DFT results

With r²SCAN+rVV10, we obtain for the reaction Si-H* + GeH4 → Si-GeH3* + H2 on (2×1)-reconstructed Si0.5Ge0.5(100) with each dimer atom capped by one H (1.22 nm² of surface per supercell) (remark: not checked against measurements; one random arrangement of the alloy; other bonds change too) a reaction energy (from the separated reactants to the adsorbed products) of -0.33 eV, a reaction energy (from the separated reactants to the separated products) of -0.30 eV and a desorption energy of the gaseous product of 0.02 eV.
With optB88-vdW//r²SCAN+rVV10, we obtain for the reaction benzotriazole → C6H4N3* + H* (by N-H scission) on clean ruthenium (0001) surface (1.01 nm² of surface per supercell) (remark: not checked against measurements) a reaction energy (from the separated reactants to the adsorbed products, with the surface annealed) of -2.97 eV.
With rev-vdW-DF2, we obtain for the surface reaction CHC(O)O_ads → CO2_ads + CH_ads over Rh(111) (remark: not checked against measurements) a reaction energy (each species adsorbed separately) of -0.69 eV.
With r²SCAN+rVV10, we obtain for the reaction SiMe3(NMe2) → SiMe3* + NMe2* (SiMe3(NMe2) = (dimethylamino)trimethylsilane) on clean molybdenum (110) surface (1.12 nm² of surface per supercell) (remark: not checked against measurements) a reaction energy (from the separated reactants to the adsorbed products) of -2.42 eV.
Calculations on the reaction CH3N(C)CH2CH2N(C)CH2* → CH3N(C)CH2CH2NC* + CH2* on Al/Co-terminated CoAl(110) with rev-vdW-DF2 (remark: not checked against measurements) yield a reaction energy (each species adsorbed separately) of -0.48 eV.
Calculations on the reaction Si3H8* → SiH3SiHSiH3* + H* on Si-terminated TiSi(210) (axes b < c < a) with rev-vdW-DF2 (remark: not checked against measurements; an adsorbate has partly split) yield a reaction energy (each species adsorbed separately) of -0.15 eV.
With HSE06-D3(BJ)//r²SCAN+rVV10, we obtain for the reaction [C2H2N3]* + HfCl4 → Cl* + [C2H2N3]HfCl3 at a full inhibitor layer of 1,2,4-triazole (bound by triazole + NH2* → C2H2N3* + NH3; 3.4 per nm²), less one molecule per cell, on amorphous Si3N4 with 4.3 NH2 and 4.3 NH per 100 Å² of surface (1.16 nm² of surface per supercell) (remark: not checked against measurements; its edge-sharing tetrahedra may be unusually reactive; one patch of a glass that a learned potential made; the slab has a lower form) a reaction energy (from the separated reactants to the adsorbed products) of -0.76 eV and a reaction energy (from the separated reactants to the separated products) of 0.15 eV.
Calculations on the reaction SiH4(g) → SiH3* + H* (dissociative adsorption) at two neighbouring top atoms (bare Si and bare Si) on otherwise H-saturated 4H-SiC(0001) (slab model with a 0.98 nm² lateral cell) with r²SCAN+rVV10 (remark: not checked against measurements; its electronic state is in doubt) yield a reaction energy (from the separated reactants to the product) of -3.00 eV.
Calculations on decomposition of adsorbed CH3NH to adsorbed CH3 and adsorbed NH on Hf/N-terminated HfN(100) with RPBE//rev-vdW-DF2 (remark: not checked against measurements; the program warned about an electronic state) yield a reaction energy (each species adsorbed separately) of -0.38 eV.
Calculations on ZnF* → Zn* + F* on W(110) with r²SCAN+rVV10//rev-vdW-DF2 (remark: this method puts whole depositions too far uphill) yield a reaction energy (each species adsorbed separately) of -0.28 eV.
Calculations on the reaction O-H* + Ru(EtCp)2 → O-Ru(EtCp)* + EtCpH (Ru(EtCp)2 = bis(ethylcyclopentadienyl)ruthenium) at a full inhibitor layer of CF3COOH (bound by CF3COOH + OH* → C2O2F3* + H2O; 3.4 per nm²), less one molecule per cell, on amorphous SiO2 with 4.1 OH per nm² (1.45 nm² cell) with ωB97M-V//r²SCAN+rVV10 (remark: not checked against measurements; one patch of a glass that a learned potential made; the separated products may be too high; the slab has a lower form) yield a reaction energy (from the separated reactants to the separated products) of 2.15 eV.
With HSE06-D3(BJ)//r²SCAN+rVV10, we obtain for the reaction O-H* + Si(nPr)Cl3 → O-Si(nPr)Cl2* + HCl (first ligand exchange) on monoclinic HfO2(-111) ALD starting surface with 2.3 terminal hydroxyls and 2.3 bridging hydroxyls (OH) per nm² (slab model with a 1.31 nm² lateral cell) (remark: not checked against measurements) a reaction energy (from the separated reactants to the separated products) of -1.21 eV, a reaction energy (from the separated reactants to the separated products, at the best site found) of -1.37 eV, a reaction energy (from the separated reactants to the adsorbed products, before desorption) of -1.86 eV and a desorption energy of the gaseous product of 0.66 eV.
With rev-vdW-DF2, we obtain for AlHF2* → AlF2* + H* on the Al-terminated Al3Ta(110) surface (remark: this method puts whole depositions too far uphill) a reaction energy (each species adsorbed separately) of 0.75 eV.
Calculations on the reaction Ru(cymene)(chd) → C16H21Ru* + H* (by C-H scission; Ru(cymene)(chd) = (1,3-cyclohexadiene)(p-cymene)ruthenium) on amorphous WO3 surface bearing 4.1 OH groups per square nanometer, a model of the native oxide on W metal (1.46 nm² of surface per supercell) with optB88-vdW//r²SCAN+rVV10 (remark: not checked against measurements; one patch of a glass that a learned potential made) yield a reaction energy (from the separated reactants to the adsorbed products) of -0.24 eV.
With r²SCAN+rVV10, we obtain for the reaction MoOCl4 → MoOCl3* + Cl* at a full inhibitor layer of pyridine (bound by pyridine → C5H4N* + ½ H2; 4.5 per nm²) on TiN (100), bare (1.78 nm² of surface per supercell) (remark: not checked against measurements; a product has no bond to the surface, and might desorb; its electronic state is in doubt) a reaction energy (from the separated reactants to the adsorbed products) of -2.62 eV.
Calculations on the reaction Ir(cyclo[CCH2CH2CHCHCH2CH2CH])* → Ir* + cyclo[CCH2CH2CHCHCH2CH2CH]* on Ir(111) precovered with 3.9 C per nm² (slab area 1.03 × 10⁻¹⁴ cm² per cell) with RPBE//rev-vdW-DF2 (remark: this method puts whole depositions too far uphill; the layer rearranges into a higher form than its reference, and a lower one may exist; the search may have missed a lower arrangement of the layer) yield a reaction energy (each species adsorbed separately) of 2.16 eV.
Calculations on the reaction SiCl3CH3* → CH3* + SiCl3* on Si-terminated Mo3Si(110) with optB88-vdW//rev-vdW-DF2 (remark: not checked against measurements) yield a reaction energy (each species adsorbed separately) of -0.64 eV.
With optB88-vdW//rev-vdW-DF2, we obtain for the bimolecular surface reaction of CoCl2 and Si(CH3)3 adsorbates to CoCl and SiCl(CH3)3 adsorbates on the (0001) face of cobalt (remark: this method puts whole depositions too far uphill) a reaction energy (each species adsorbed separately) of 0.73 eV.
With RPBE//rev-vdW-DF2, we obtain for Mo(NH3)F4* → MoF4* + NH3* on the Mo/N-terminated β-Mo2N(001) surface (remark: this method puts whole depositions too far uphill; the program warned about an electronic state) a reaction energy (each species adsorbed separately) of 0.08 eV.
With RPBE//rev-vdW-DF2, we obtain for the reaction CH3N(CH3)CH2C(CH2)O* → CH3N(CH2)CH2C(CH2)O* + H* on Cu(111) (remark: not checked against measurements) a reaction energy (each species adsorbed separately) of 0.93 eV.
Calculations on the reaction AlH* → Al* + H* on Al/Sc-terminated Al3Sc(111) with r²SCAN+rVV10//rev-vdW-DF2 (remark: this method puts whole depositions too far uphill) yield a reaction energy (each species adsorbed separately) of -0.28 eV.
Calculations on the ligand transfer F* + AlCl(CH3)2 → Cl* + AlF(CH3)2, which hands Cl to a top Ga atom (originally bonded to 3 F and 2 O; already with 1 Cl in place of as many F) on fluorinated β-Ga2O3(010), with 11.6 F per nm² (1.37 nm² cell) with rev-vdW-DF2//r²SCAN+rVV10 (remark: not checked against measurements; other bonds change too; the ligand ends on another atom; the surface is metastable, as it has a lower form) yield a reaction energy (from the separated reactants to the separated products) of -0.57 eV and a desorption energy of the gaseous product of 1.10 eV.
With optB88-vdW//rev-vdW-DF2, we obtain for the reaction AlH(CH3)2* → AlH(CH3)* + CH3* on Al-terminated θ-CuAl2(001) precovered with 15.7 Al per nm² (1.46 nm² cell) (remark: this method puts whole depositions too far uphill) a reaction energy (each species adsorbed separately) of -0.09 eV.
Calculations on the reaction MoCl5 → MoCl4* + Cl* on Ru(0001) surface covered by disordered RuO2 with 3.8 OH/nm² (Ru native-oxide model) (1.57 nm² of surface per supercell) with RPBE//r²SCAN+rVV10 (remark: not checked against measurements; its electronic state is in doubt; one patch of a glass that a learned potential made; other bonds change too) yield a reaction energy (from the separated reactants to the adsorbed products) of -0.15 eV.
With RPBE//r²SCAN+rVV10, we obtain for the reaction Mg (adatom) + Al (top layer) → Mg (top layer) + Al (adatom) (an adatom's exchange into the top layer) on bare AlN(11-20) surface (slab model with a 1.07 nm² lateral cell) (remark: not checked against measurements) a reaction energy of 0.52 eV.
With PBE0-D3(BJ) on r²SCAN+rVV10 geometries, we obtain for the reaction Si-O + H2 → Si-H + H-O of one molecule with one Si-O bond in fluorinated silica glass (SiOF) at 7 at.% F (simulated as Si36F8O68) (representative scissile bond of 1.62 Å, attacked Si center 4-fold coordinated by O, departing O 2-fold by Si with a bond angle of 150°) (remark: the same calculation in r2SCAN+rVV10 missed its lab check on reaction energies; the glass is a bond-switching model) a reaction energy (from the free gas and the empty glass, negative if favourable) of 1.16 eV.
With rev-vdW-DF2, we obtain for the formation of PtCl(CO)2* and SiCl4* from PtCl2(CO)2* and SiCl3* on the Si-terminated (011) facet of PtSi (unit cell with b < a < c) (remark: this method puts whole depositions too far uphill; a pose with a barely broken bond is lower; a bond is so stretched that an adsorbate may be little more than its pieces) a reaction energy (each species adsorbed separately) of 0.24 eV.
With rev-vdW-DF2, we obtain for SiH* → H* + Si* on Ni(111) (remark: not checked against measurements) a reaction energy (each species adsorbed separately) of -0.17 eV.
Calculations on the elementary step SiI3N(C(CH3)(NCH(CH3)2))(CH(CH3)2)* → SiI2N(C(CH3)(NCH(CH3)2))(CH(CH3)2)* + I* over NiSi2(111) with Si termination with RPBE//rev-vdW-DF2 (remark: not checked against measurements; a lower, chelated state may have been missed) yield a reaction energy (each species adsorbed separately) of -0.66 eV.
Calculations on the reaction TiCpCl3* → TiCl3* + (Cp)* on Al-terminated γ-TiAl(110) with optB88-vdW//rev-vdW-DF2 (remark: this method puts whole depositions too far uphill) yield a reaction energy (each species adsorbed separately) of -0.25 eV.
Calculations on the reaction Mo(MeCp)(CO)2(NO) → MoC8H7NO3* (in which the surface's Si-Si bond parts; Mo(MeCp)(CO)2(NO) = dicarbonyl(methylcyclopentadienyl)(nitrosyl)molybdenum) on 2×1-reconstructed Si(100) with both atoms of each dimer terminated by one H apiece (1.18 nm² of surface per supercell) with HSE06-D3(BJ)//r²SCAN+rVV10 (remark: not checked against measurements; other bonds change too) yield a reaction energy (from the separated reactants to the adsorbed products) of -1.10 eV.
Calculations on the CH3CH(CH2)NCHCNC* → CH3C(CH2)NCHCNC* + H* step on the Ni-terminated δ-Ni2Si(100) slab (axes b < a < c) with optB88-vdW//rev-vdW-DF2 (remark: not checked against measurements) yield a reaction energy (each species adsorbed separately) of 0.01 eV.